Simulation summary

Ag on Ag(100) at −2% strain, at 210 K and 0.1 ML/s / PBE barriers and bonds in kinetic Monte Carlo / common logarithm of the number of islands per square centimeter 13.09 / fraction of the seed layer still exposed at 1 ML 13.5 %
Pd on Rh(100), at 410 K and 0.05 ML/s / PBE barriers and bonds in kinetic Monte Carlo / common logarithm of the number of islands per square centimeter 12.51 / fraction of the seed layer still exposed at 1 ML 16.8 %